DFT results

Within r2SCAN+SOC, SrPt2GaAl (space group I-4m2) is found to have a N(E) within ~0.4 eV of E_F of 0.431 states/eV per atom.
Within DFT-r2SCAN, PtIrGeSi3 (space group Cm) is found to have a N(E) within ~0.4 eV of E_F of 0.207 states/eV per atom.
Within DFT-r2SCAN, a neutral H interstitial in MnNiCu2 (space group P4/mmm) (32-atom cell) is found to have a N(E) within ~0.4 eV of E_F of 0.313 states/eV per atom, a spin polarisation near the Fermi level of -17.56 %, a total magnetization of the cell of 38.33 μ_B and a largest atomic spin magnetic moment of 3.935 μ_B.
Within DFT-r2SCAN, Os(Ru) in CeRuSi3 (space group I4mm) (substitution level 1/5) (remark: doubtful) is found to have a N(E) within ~0.4 eV of E_F of 1.235 states/eV per atom.
Ca2SnSb2 (space group C2/m) was studied in v2-sregTM, where its N(E) within ~0.4 eV of E_F equals 0.371 states/eV per atom.
Within DFT-PBEsol, neutral Ag(i) in Ag6TeO8 (space group R-3) (supercell of 30 atoms) is found to have a N(E) within ~0.4 eV of E_F of 0.347 states/eV per atom.
Within DFT-HSE06, neutral V(Si) (site 5 of 5) in TiCo2NiSi5 (space group P3m1) (supercell of 36 atoms) is found to have a N(E) within ~0.4 eV of E_F of 0.255 states/eV per atom.
Neutral V(Cr) in ZnCr2Te4 (space group Fd-3m) (supercell of 28 atoms) was studied in DFT-PBEsol, where its N(E) within ~0.4 eV of E_F equals 0.366 states/eV per atom, its spin polarisation near the Fermi level equals 34.89 %, its total magnetization of the cell equals 19.15 μ_B and its largest atomic spin magnetic moment equals 3.025 μ_B.
A two-dimensional (2D) nanosheet of Hf2TiTe6 was studied in BLYP (remark: doubtful), where its N(E) within ~0.4 eV of E_F equals 0.348 states/eV per atom.
Zn substituting for Sn (next to 6 Pd and 3 Pt) in PdPtSn (space group P-62m) (1 in 9) was studied in r2SCAN+SOC, where its N(E) within ~0.4 eV of E_F equals 0.333 states/eV per atom.
Within r2SCAN+SOC, neutral N(i) in La2PtAl3 (space group R-3m) (supercell of 24 atoms) is found to have a N(E) within ~0.4 eV of E_F of 0.504 states/eV per atom.
ordered Y2Hf0.5Zr0.5C3 (space group C2/m) was studied in OFR2, where its N(E) within ~0.4 eV of E_F equals 0.631 states/eV per atom.
Within BLYP, N(C) (site 1 of 4) in ordered Ta0.625Nb0.375C (space group R-3m) (doped with 4.17% nitrogen) is found to have a N(E) within ~0.4 eV of E_F of 0.344 states/eV per atom.
A neutral S vacancy in Zr4P3S (space group R-3m) (32-atom cell) was studied in DFT-r2SCAN, where its N(E) within ~0.4 eV of E_F equals 0.469 states/eV per atom.
Within DFT (LDA), neutral vanadium on the Ga site in V6Ga2C (space group I4/mmm) (supercell of 36 atoms) (remark: doubtful: the average over energy may be far from the value at the Fermi level itself, and can even change the other way) is found to have a N(E) within ~0.4 eV of E_F of 0.842 states/eV per atom.
Pb substituting for Pd in TiPd2 (space group I4/mmm) (1 in 18) was studied in DFT-r2SCAN, where its N(E) within ~0.4 eV of E_F equals 0.511 states/eV per atom.
Within DFT-PBEsol, neutral Hf(Cr) in ordered Hf0.5Ti0.5Cr2 (space group F-43m) (supercell of 24 atoms) is found to have a N(E) within ~0.4 eV of E_F of 0.781 states/eV per atom.
Al(In) in Au5In (space group R32) (substitution level 1/4) was studied in TM (remark: doubtful), where its N(E) within ~0.4 eV of E_F equals 0.325 states/eV per atom.
Neutral Cu(Pd) (site 1 of 7) in Pd14CuBi (space group Amm2) (supercell of 32 atoms) was studied in DFT-HSE06, where its N(E) within ~0.4 eV of E_F equals 0.887 states/eV per atom.
Fe2TlSnO6 (space group R3) was studied in DFT-PBEsol, where its N(E) within ~0.4 eV of E_F equals 0.490 states/eV per atom, its spin polarisation near the Fermi level equals -10.15 % and its largest atomic spin magnetic moment equals 3.577 μ_B.
Within WC, Cd substituting for Al in CoAl2 (space group P4/mmm) (1 in 16) is found to have a N(E) within ~0.4 eV of E_F of 0.445 states/eV per atom.
BaYAu2 (space group P4/mmm) was studied in optB88-vdW, where its N(E) within ~0.4 eV of E_F equals 0.739 states/eV per atom.
Mo(Sc) (12-fold site) in Sc4CSe3 (space group Cmmm) (substitution level 1/16) was studied in DFT (LDA), where its N(E) within ~0.4 eV of E_F equals 0.402 states/eV per atom.
Cu3SbS4 (space group P-43m) was studied in DFT-PBEsol, where its N(E) within ~0.4 eV of E_F equals 0.358 states/eV per atom.